crystal & symmetry & functional & remark & result \\
\hline
CaCr$_3$O(PO$_4$)$_3$ & P2$_1$/m & r2SCAN+U & - & formation energy -2.62 eV per atom \\
Sc$_3$Mg$_2$Hf$_2$ & Cmmm & r²SCAN & - & states at the Fermi level per eV per atom of its element (Sc 3d) 0.80; states at the Fermi level per eV per atom of its element (Hf 5d) 0.62 \\
La2SnSe5 & Pbam & r2SCAN+rVV10 & - & plasma frequency 0.65 eV; rms Fermi velocity 2.98 ×10⁵ m/s; resistivity times mean free path 375 ×10⁻¹⁶ Ω m²; lowest plasma frequency 0.52 eV; highest plasma frequency 0.72 eV; resistivity times mean free path along best axis 306 ×10⁻¹⁶ Ω m² \\
Mg$_2$VO$_2$(BO$_3$) & Pbam & HSE06 & - & computed band gap 2.76 eV \\
Ag$_2$ScInO$_4$ & P$\bar{3}$m1 & r2SCAN + spin-orbit coupling & - & valence spin splitting 0.00 meV; valence spin splitting coefficient α 0.00 eV Å; conduction spin splitting 0.00 meV; conduction spin splitting coefficient α 0.00 eV Å \\
GaAlTe$_2$ & P$\bar{6}$m2 & r2SCAN+rVV10 & - & electron density of states mass 1.0 m_e; effective density of conduction states at 300 K 2.6e+19 per cm³; distance to the next conduction band 0.25 eV; hole mass 0.35 m_e; hole density of states mass 0.56 m_e; effective density of valence states at 300 K 1.1e+19 per cm³ \\
La$_2$Rh$_4$ZnP$_3$ & P$\bar{4}$m2 & r²SCAN & - & wavelength (dip in reflectance) 460 nm; reflectance (dip in reflectance) 44 % \\
La$_2$SnBi$_4$ & I4/mmm & r2SCAN+rVV10 & - & colour CIELAB (L*) 79; colour CIELAB (a*) 1; colour CIELAB (b*) -1; colour CIELAB (C*) 1 \\
RbKHgBr4 & P21/m & r2SCAN+rVV10 & - & energy above hull 23 meV/atom; cohesive energy 2.57 eV/atom; density 4.34 g/cm³; formation energy with spin-orbit coupling -1.368 eV/atom \\
C$_8$H$_{14}$N$_4$O$_4$S$_2$Zn & C2/c & r2SCAN+rVV10 & - & mean Bader basin volume (Zn) 11.5 Å³; mean Bader basin volume (C) 8.1 Å³; mean Bader basin volume (O) 15.9 Å³; mean Bader basin volume (N) 15.1 Å³; mean Bader basin volume (H) 4.8 Å³; mean Bader basin volume (S) 30.0 Å³ \\
GdFe$_2$AsN & Cmcm & r²SCAN & - & formation energy -0.79 eV per atom \\
Cs$_3$WCl$_7$ & P4/mbm & r2SCAN+U+rVV10 & - & hole mass (in the ab plane) 29 m_e; hole mass (along c) 3.7 m_e \\
Pb$_4$TiO$_6$ & Cc & r²SCAN & - & bulk over shear modulus 2.07; longitudinal sound speed 2.63 km/s; transverse sound speed 1.43 km/s; mean sound speed 1.59 km/s; Debye temperature 178 K; minimum lattice thermal conductivity 0.43 W/(m K) \\
La$_3$Cu$_2$Ge$_3$ & Cmcm & r²SCAN & - & plasma frequency 1.99 eV; rms Fermi velocity 2.07 ×10⁵ m/s; resistivity times mean free path 28.2 ×10⁻¹⁶ Ω m²; lowest plasma frequency 1.39 eV; highest plasma frequency 2.50 eV; resistivity times mean free path along best axis 18.7 ×10⁻¹⁶ Ω m² \\
BaSrGeO$_4$ & P2$_1$/m & r²SCAN & - & formation energy -2.68 eV per atom \\
Ti$_6$Bi$_2$As & P$\bar{6}$2m & r²SCAN & metallic, and in good metals electrons carry most of the heat & bulk over shear modulus 2.51; longitudinal sound speed 4.77 km/s; transverse sound speed 2.43 km/s; mean sound speed 2.72 km/s; Debye temperature 306 K; minimum lattice thermal conductivity 0.76 W/(m K) \\